compound; space group; functional; result
C₂₆H₃₂N₁₀NiS₂; P1̄, No. 2; r2SCAN+rVV10; "density-of-states mass of conduction electrons 7.9 m_e; conduction-band effective DOS at 300 K 5.5e+20 cm^-3; energy separation to the next conduction band of the same spin 0.16 eV; separation between the spin-up and spin-down conduction band minima 0.32 eV; mh* (DOS) 9.3 m_e; effective density of states for holes at T = 300 K 7.2e+20 cm^-3"
KCu₇CdO₈Se₂Cl₉; C2/m, No. 12; r2SCAN; "density-of-states mass of conduction electrons 4.2 m_e; conduction-band effective DOS at 300 K 2.2e+20 cm^-3; energy separation to the next conduction band of the same spin 0.01 eV; hole effective mass mp* 5.2 m_e; mh* (DOS) 7.4 m_e; effective density of states for holes at T = 300 K 5.1e+20 cm^-3"
Ba₃As₂S₈; R3̄m, No. 166; r2SCAN+rVV10; "density-of-states mass of conduction electrons 0.31 m_e; conduction-band effective DOS at 300 K 4.3e+18 cm^-3; energy of the next conduction band above the lowest one 0.10 eV; hole effective mass mp* 0.99 m_e; mh* (DOS) 1.9 m_e; effective density of states for holes at T = 300 K 6.7e+19 cm^-3"
IrSiS; P2₁, No. 4; r2SCAN; "density-of-states mass of conduction electrons 2.0 m_e; conduction-band effective DOS at 300 K 7.3e+19 cm^-3; energy of the next conduction band above the lowest one 0.16 eV; hole effective mass mp* 0.62 m_e; mh* (DOS) 2.8 m_e; effective density of states for holes at T = 300 K 1.2e+20 cm^-3"